First-principles data

At the r2SCAN with a full core hole level, an O atom (neighbours Ga at 1.84 Å (which has 4 O), Zn at 2.14 Å (6 O), In at 2.27 Å (5 O), In at 2.31 Å (6 O); 3.29 Å from the defect) at an O vacancy (charge +2; the missing O was bonded to 2 In, 1 Ga and 1 Zn; nearest metals Zn at 2.5 Å, In at 2.8 Å, Ga at 2.8 Å, In at 3.3 Å and In at 3.5 Å) in amorphous oxide with a metal composition of In:Ga:Zn = 3:2:1 (smeared by 1 eV, energy axis anchored to the peak position measured for ZnO) (remark: such values missed their lab check; a learned potential made the glass; includes a lasting rearrangement of the glass) shows an onset energy of the oxygen K-edge NEXAFS spectrum at the 0.25 Mb level of 531.39 eV, an absorption-weighted mean photon energy ⟨E⟩ at the O K edge from 528 to 548 eV of 538.63 eV, an oxygen K-edge absorption peak energy (1st of 3 peaks) of 532.7 eV, a hν at the 2nd of 3 O K-edge absorption maxima of 535.5 eV and an O K-edge XANES peak position (peak 3 of 3) of 540.4 eV.
At the r2SCAN with half a core hole level, an O atom (neighbours Zn at 1.91 Å (which has 5 O), Zn at 1.92 Å (4 O), In at 2.24 Å (4 O); 3.1 Å from the defect) at an O vacancy (charge 0; the missing O was bonded to 3 In; nearest metals In at 1.3 Å, In at 1.7 Å, In at 3.4 Å, Zn at 3.5 Å and In at 3.5 Å) in amorphous indium zinc oxide with an atomic In:Zn ratio of 2:1 (smeared by 1 eV, energy axis anchored to the peak position measured for ZnO) (remark: such values missed their lab check; a learned potential made the glass; the structure isn't a minimum in HSE06; it may ionize in a larger cell; includes a lasting rearrangement of the glass) shows an onset energy of the oxygen K-edge NEXAFS spectrum at the 0.25 Mb level of 530.87 eV, an absorption-weighted mean photon energy ⟨E⟩ at the O K edge from 528 to 548 eV of 538.34 eV, an oxygen K-edge absorption peak energy (1st of 2 peaks) of 534.2 eV and a hν at the 2nd of 2 O K-edge absorption maxima of 539.6 eV.